Calculated properties

Task: estimate the DFT-r2SCAN result for an O atom (bonded to 1 In and 4 Zn; to 4 Zn without the defect; 3.43 Å from the defect) at an O vacancy holding one H (charge -1; as H on metal; the missing O was bonded to 4 Zn; nearest metals Zn at 1.8 Å, Zn at 1.9 Å, Zn at 2.4 Å, Zn at 2.6 Å and Zn at 3.2 Å) in indium zinc oxide (amorphous, 1 In per 5 Zn) (remark: not checked against measurements; a learned potential made the glass; it may ionize in a larger cell; metals trap two of the electrons, and in HSE06 such forms are almost never as stable as charge +1; without the cell's charged background, about 0.2 eV higher per unit of positive charge; with the core hole its sign may differ).
Answer: initial-state O 1s binding-energy shift (relative to its element's mean in the defect-free film) -0.13 eV and initial-state O 1s binding-energy shift (relative to the same atom without the defect) -0.20 eV

Q: What does DFT-r2SCAN give for B on Ga's site next to F on N's site in wurtzite GaN in P63mc (charge 0, C3v symmetry, atom: the defect's F, with 1 B, 3 N and 3 Ga as neighbours)?
A: The single-atom (Einstein) wavenumber (stiffest axis, with all other atoms held) is 580 cm-1, the single-atom (Einstein) wavenumber (middle axis, with all other atoms held) is 263 cm-1 and the single-atom (Einstein) wavenumber (softest axis, with all other atoms held) is 259 cm-1.

Task: estimate the HSE06 ΔSCF on r2SCAN+rVV10 geometries result for an N atom (in C6H18HfN3; bonded to 2 C and Hf) of the adsorbed product of the step O-H* + HfCp(NMe2)3 → O-Hf(NMe2)3* + CpH on (-111)-oriented monoclinic HfO2 after surface hydroxylation (2.3 × 10¹⁴ terminal and 2.3 × 10¹⁴ bridging OH groups/cm²) (surface coverage 0.76 nm⁻²) (remark: not checked against measurements; the product may have lower forms).
Answer: core-level N 1s binding-energy shift (relative to N bonded to 2 C and Hf in gaseous HfCp(NMe2)3) -0.23 eV

Q: What does rev-vdW-DF2 on r2SCAN+rVV10 geometries give for the reaction Si-C + HF → Si-F + H-C of one molecule with one Si-C bond in non-crystalline SiC hydrogenated to 42 at.% H (cell formula Si40C44H60) (at a representative 1.95 Å Si–C bond, with the attacked Si coordinated by 1 H and 3 C, and the leaving C by 4 Si at 108°, 109° and 110° to that bond) (remark: barely checked against measurements; the glass is a bond-switching model; probably about 0.2 eV too low, to judge by coupled cluster on molecules; the highest of 2 saddles; a higher saddle may lie on the way)?
A: The transition-state energy (relative to the free gas and the empty glass) is 1.99 eV and the activation barrier (from the molecule's lowest state beside the bond) is 2.02 eV.

Q: What does r2SCAN+rVV10 give for the reaction Ru(tmm)(CO)2* + H2 → Ru(tmm)(CO)(H2)* + CO on amorphous Si3N4 with 4.3 NH2 and 4.3 NH per nm², carrying the product of Ru(tmm)(CO)3 → Ru(tmm)(CO)2* + CO (simulation cell cross-section 1.16 nm²) (remark: not checked against measurements; a lower path may exist; its edge-sharing tetrahedra may be unusually reactive; one patch of a glass that a learned potential made; the slab has a lower form)?
A: The activation barrier (from the adsorbed state) is 1.97 eV and the transition-state energy (relative to the separated reactants) is 1.87 eV.

Task: estimate the LC-ωPBE-D3(BJ)/SMD//B3LYP-D4 result for the Si-N cleavage reaction in silicon nitride wet etching by aqueous H2F3⁻ (model cluster Si(NH2)3-NHSiH3) (3 additional explicit H₂O, etchant at 1 mol L⁻¹, associative reaction path) (remark: this method missed its lab check; probably overstates the barrier, as another protonated group would leave first; ωB97M-V's Si-N barriers are far below those from measured etch rates).
Answer: Gibbs energy barrier at 25 °C (largest rise from the reactants or any minimum reached first) 39.3 kJ/mol and log10 of the Eyring rate per bond in s⁻¹ (25 °C, 1 mol/L of etchant) 5.9

Task: estimate the PBEsol on r2SCAN+rVV10 geometries result for the perovskite phase of CaTiO3 (coherently strained (110) film, biaxial ε_∥ = 0%, P-1 symmetry, referred to pseudocubic axes with b ≥ a) (remark: not checked against measurements).
Answer: mean Born effective charge of O along a -3.14 e, mean Born effective charge of O along b -3.14 e and mean Born effective charge of O along c -3.15 e

Task: estimate the r2SCAN+rVV10 result for antipolar orthorhombic (Pbca) Hf0.5Zr0.5O2 with Y on 6.25% of the cation sites, Gd on 6.25% of the cation sites and compensating vacancies on 3.12% of the O sites (stress-free, one quasi-random Hf14Zr14Y2Gd2O62 cell).
Answer: volume per cation site 34.19 Å³